DFT results

- a Si vacancy near the interface of SiO2 on Si(001) (model 3), 7.6 Å into the Si from interface 1, at a site bonded to 4 Si: TASK (remark: one site in one model; the same calculation in HSE06 missed its lab check) energy of the 0/-1 charge transition level above the valence-band maximum of silicon 0.47 eV, energy of the -1/-2 charge transition level above the valence-band maximum of silicon 0.71 eV
- H interstitial near the Si₄O₅N₂–Si(001) interface, bonded to 2 Si (charge +1) or 1 Si (charge -1), 8.2 Å into Si from interface 2: HISS (remark: one site in one model; a metastable level in HSE06; its depth differs with its charge; the same calculation in HSE06 missed its lab check) energy of the 0/-1 charge transition level above the valence-band maximum of silicon 1.05 eV
- O vacancy with 2 N in place of 2 O beside it near the interface of Al2O3 on Si(001), d = 0.2 Å from interface 1 (upper Si(001)/a-Al₂O₃ interface) into amorphous Al₂O₃: HISS (remark: one site in one model; a metastable level in HSE06; includes a wider rearrangement of the stack; its rebonding leaves an atom further out short of a bond; the same calculation in HSE06 missed its lab check) energy of the -1/-2 charge transition level above the valence-band maximum of silicon 0.26 eV
- H interstitial near the Si₃N₄–Si(111) interface, bonded to 2 Si (charge +1) or 1 Si (charge -1), 4.1 Å into Si from interface 2: TASK (remark: one site in one model; its depth differs with its charge; the same calculation in HSE06 missed its lab check) energy of the 0/-1 charge transition level above the valence-band maximum of silicon 0.84 eV
- O vacancy near the interface of ZrO₂ on SiO₂ on Si(001), 2.8 Å into amorphous ZrO₂ from interface 3 (the second SiO₂/ZrO₂ interface), site bonded to 4 Zr: HISS (remark: one site in one model; the defect moves or rebonds away from this site; a lower structure may be missing; the same calculation in HSE06 missed its lab check) energy of the +2/0 charge transition level above the valence-band maximum of silicon 0.93 eV
- interstitial O near the interface of HfO2/SiO2 on Si(001), 0.9 Å into the amorphous HfO2 from interface 2, the first interface of SiO2 with HfO2, bonded to 1 Hf + 1 O + 1 Si at charge 0, bonded to 1 Hf + 2 Si at charge -2: HSE06 (remark: one site in one model; one charge is only metastable; includes a wider rearrangement of the stack; the defect moves or rebonds away from this site; not converged with the cell's size; its depth differs with its charge; this method missed its lab check) energy of the -1/-2 charge transition level above the valence-band maximum of silicon -1.65 eV, E_c − E(-1/-2), Si 2.77 eV, E_t − E_v (-1/-2), a-SiO₂ 1.86 eV, E_C − E_t (-1/-2, a-SiO₂) 5.62 eV, E_t − E_v (-1/-2), a-HfO₂ 1.55 eV, E_C − E_t (-1/-2, a-HfO₂) 4.01 eV